{"compound": "YRh₂B₂C", "space_group": "I4/mmm", "system": "(100) surface, 9.4 Å film", "method": "r2SCAN", "surface formation energy [J/m2]": 2.00}
{"compound": "Pt₂Ag₃", "space_group": "I4/mmm", "system": "(101) surface, 11.0 Å film", "method": "mBEEF", "remark": "doubtful: it includes the strain energy of another functional's geometry", "surface formation energy [J/m2]": 1.04}
{"compound": "Co₅Si", "space_group": "P4/mmm", "system": "(101) surface, 9.9 Å film", "method": "PET-OMat-S (machine-learned potential)", "surface formation energy [J/m2]": 2.26}
{"compound": "Zr4Ta2C5", "space_group": "C2/m", "system": "(010) surface, 9.7 Å film", "method": "MACE-MPA-0 (machine-learned potential)", "surface formation energy [J/m2]": 3.23}
{"compound": "vanadium dioxide (VO₂)", "space_group": "P1̄", "system": "(010) surface, 10.0 Å film", "method": "MACE-MPA-0 (machine-learned potential)", "surface formation energy [J/m2]": 0.55}
{"compound": "Pd₂Cu₇", "space_group": "P3̄1m", "system": "(101̄0) surface, 7.8 Å film", "method": "TM", "remark": "doubtful: it includes the strain energy of another functional's geometry", "surface formation energy [J/m2]": 2.15}
{"compound": "ordered HgS₀.₄Te₀.₆", "space_group": "I4̄m2", "system": "(100) surface, 4.4 Å film", "method": "PBEsol", "remark": "doubtful: the cells may differ in a second way, such as a distortion that only some of them made, so their differences needn't come from the stated change", "surface formation energy [J/m2]": 0.15}
{"compound": "YZr₂N₃", "space_group": "P3̄m1", "system": "(112̄0) surface, 9.8 Å film", "method": "PBEsol", "surface formation energy [J/m2]": 2.73}
{"compound": "Sc2RuCo", "space_group": "Fm-3m", "system": "(110) surface, 11.0 Å film", "method": "WC", "remark": "doubtful: it includes the strain energy of another functional's geometry", "surface formation energy [J/m2]": 2.08}
{"compound": "Zr₂Zn₃", "space_group": "P4/mbm", "system": "(100) surface, 9.7 Å film", "method": "MACE-MPA-0 (machine-learned potential)", "surface formation energy [J/m2]": 1.61}
{"compound": "CsRb4I5", "space_group": "Immm", "system": "(100) surface, 7.8 Å film", "method": "r²SCAN+D3(BJ)+SOC", "remark": "doubtful: it includes the strain energy of another functional's geometry", "surface formation energy [J/m2]": 0.23}
{"compound": "CoPtCu₄", "space_group": "P3̄m1", "system": "(101̄0) surface, 9.0 Å film", "method": "EAM (force field)", "surface formation energy [J/m2]": 2.00}
{"compound": "Zr₂Ag₃", "space_group": "P4/nmm", "system": "(100) surface, 5.2 Å film", "method": "mBEEF", "remark": "doubtful: it includes the strain energy of another functional's geometry", "surface formation energy [J/m2]": 1.48}
{"compound": "ordered In₀.₄Al₀.₆P", "space_group": "R3m", "system": "(112̄0) surface, 6.0 Å film", "method": "r2SCAN", "surface formation energy [J/m2]": 0.91}
{"compound": "Ir₆CoGa₅", "space_group": "Immm", "system": "(001) surface, 12.7 Å film", "method": "HSE06", "remark": "doubtful: it includes the strain energy of another functional's geometry", "surface formation energy [J/m2]": 1.80}
{"compound": "Ca₂LaN₂", "space_group": "R3̄m", "system": "(112̄0) surface, 5.5 Å film", "method": "HISS", "remark": "doubtful: it includes the strain energy of another functional's geometry", "surface formation energy [J/m2]": 1.17}
{"compound": "copper tungstate (CuWO₄)", "space_group": "P2₁/c", "system": "(001) surface, 10.5 Å film", "method": "r2SCAN", "remark": "not the ground state; doubtful: two programs disagree under PBEsol", "surface formation energy [J/m2]": 0.52}
{"compound": "CoAsTe", "space_group": "P2₁3", "system": "(001) surface, 11.8 Å film", "method": "r2SCAN", "surface formation energy [J/m2]": 0.86}
{"compound": "KBiTe₂", "space_group": "R3̄m", "system": "(112̄0) surface, 9.0 Å film", "method": "r²SCAN+D4", "surface formation energy [J/m2]": 0.34}
{"compound": "ordered PdGe₀.₅Si₀.₅", "space_group": "P2₁", "system": "(100) surface, 14.8 Å film", "method": "PBEsol", "surface formation energy [J/m2]": 0.84}
{"compound": "Rb2NaMnH6", "space_group": "P-3m1", "system": "(11-20) surface, 11.9 Å film", "method": "MACE-MPA-0+D3(BJ) (machine-learned potential)", "surface formation energy [J/m2]": 0.35}
{"compound": "SrAg₂S₂", "space_group": "P3̄m1", "system": "(0001) surface, 20.7 Å film", "method": "PBEsol", "surface formation energy [J/m2]": 0.38}
{"compound": "Y₂CuAl₃", "space_group": "P3m1", "system": "(112̄0) surface, 4.4 Å film", "method": "r2SCAN", "surface formation energy [J/m2]": 1.38}
{"compound": "VCoGe", "space_group": "Pnma", "system": "(010) surface, 7.3 Å film", "method": "CHGNet 0.3.0 (machine-learned potential)", "surface formation energy [J/m2]": 1.22}